First-principles data

With PBE0-D3(BJ)//ωB97X-D3(BJ), we obtain for the gas-phase dissociative electron attachment e⁻ + WCl5(OiPr) → WCl5⁻ + OiPr (remark: not checked against measurements) a 0 K thermochemical threshold energy of -0.43 eV.
Calculations on the v_O-v_Sr complex in tetragonal SrTiO3 (charge +1, spin 1/2, on the O site with 4 Sr and 2 Ti at a mean 2.49 Å, about C1 symmetry) with DD-PBE0 on HSE06 geometries (remark: this charge is never the stable one; some of the distortion may be the host's own) yield a total spin population on the O atoms of 1.06 electrons, a total spin population on the Sr atoms of -0.01 electrons and a total spin population on the Ti atoms of -0.06 electrons.
With rev-vdW-DF2, we obtain for the band of the bend of GeH bonded to two Si (mixed with the bend of H bonded to Ge and Si; the higher in wavenumber of 2 such; one mode per cell) at the reacting site after the step Cl* + H* → HCl(g) (with both atoms from the first of two neighbouring top atoms that aren't dimerised (SiH-Cl and GeH-H); each site atom also has an outer H) on (2×1) Si(001) with H termination everywhere else (2.4 nm² cell) (remark: not checked against measurements; the product may have lower forms) an IR intensity per cell from the dynamic dipole normal to the surface of 0.0 km/mol.
With r2SCAN+rVV10, we obtain for one CO2 molecule in hydrogenated amorphous silicon carbonitride (SiCN:H) with 39% H (modelled as Si36N22C28H54) (at one cell's lowest site, centred 2.77 Å from the nearest atom of the undisturbed glass, closest contact O to H 2.52 Å) (remark: not checked against measurements; the glass is a bond-switching model; for the intact gas, which may also react with the glass) a dissolution energy (referenced to the free gas, negative if favorable) of -0.47 eV and a ZPE term in the dissolution energy of 0.02 eV.
With ωB97M-V/SMD//B3LYP-D4 with no outer waters, we obtain for [VOCl(H2O)4]+ in water (distorted octahedral, doublet) a HOMO level of -10.048 eV, a lowest unoccupied MO energy (orbital may be spatially diffuse) of 0.021 eV, an implicit-solvent free energy of solvation of -399.3 kJ mol⁻¹ and a magnitude of the dipole moment with the center of mass as origin of 15.08 D.
With r2SCAN+rVV10, we obtain for a free-standing (110) film of 6 cation layers cut from tetragonal (P42/nmc) ZrO2 (indexed on a 3.6 × 3.6 × 5.2 Å cell, 2×1 cell, bare, held to its symmetry) (remark: not checked against measurements; keeps its phase only while its symmetry is held; the k-mesh can miss a band edge) an electron affinity (EA) based on the bulk conduction band edge, averaged over the top and bottom surfaces of 3.91 eV.
Calculations on Al(iPr-amd) adsorbed on Al-terminated θ-CuAl2(001) (iPr-amd: N,N'-diisopropylacetamidinate) with rev-vdW-DF2 (remark: this method missed its lab check) yield a formation energy referenced to solid Al and gas-phase CH4, NH3 and H2 of 5.17 eV.
With scalar-relativistic PBE0, we obtain for a two-atom system of uncharged He and Ir in free space (lowest electronic state found, head-on collision, by centre-of-mass energy) (remark: not checked against measurements) a r_min at 300 eV of 0.4746 Å, a r_min at 1000 eV of 0.3014 Å and a r_min at 3000 eV of 0.1848 Å.